DFT results

Cu6In2BiSb (space group No. 187) was studied in LDA, where its ΔEf equals 0.17 eV/atom. InCuO (space group No. 11) was studied in SevenNet-0 (machine-learned potential) (remark: doubtful: it relaxed to a cell whose proportions differ from the given one's by over 8%), where its ΔEf equals -0.58 eV/atom. Within r²SCAN, SrBa3Ti4O12 (space group Amm2) is found to have a ΔEf of -3.46 eV/atom. C2N2S3 (space group No. 62) was studied in PBEsol+D3(BJ) (remark: doubtful: it includes the strain energy of another functional's geometry), where its ΔEf equals 0.38 eV/atom. Sc3Ga (space group Pm-3m) was studied in GGA-PBEsol, where its ΔEf equals -0.34 eV/atom. Within GGA-PBEsol, CdMoF6 (space group P63/mmc) is found to have a ΔEf of -2.12 eV/atom. TaFeNi2 (space group No. 123) was studied in r2SCAN+rVV10, where its ΔEf equals -0.13 eV/atom. Within r2SCAN+D3(BJ), Sb2STe2 (space group No. 12) is found to have a ΔEf of 0.02 eV/atom.